Calculated properties

At the DFT-r2SCAN level, an O atom (bonded to 1 In, 1 Ga and 2 Zn; 3.08 Å from the defect) at an O vacancy (charge 0; the missing O was bonded to 2 In, 1 Ga and 1 Zn; nearest metals In at 1.8 Å, Zn at 1.9 Å, Ga at 2.2 Å, In at 2.7 Å and Zn at 3.2 Å) in amorphous InGaZnO4 (remark: such values missed their lab check; a learned potential made the glass; the sign means little, as η is near 1) shows an oxygen-17 quadrupolar coupling C_Q of 2.24 MHz and a quadrupolar asymmetry parameter η_Q of 0.92.